Calculations on Sr₂Hg₂PAs (space group P-6m2) with DFT-PBEsol yield a formation energy per atom of -0.60 eV/atom.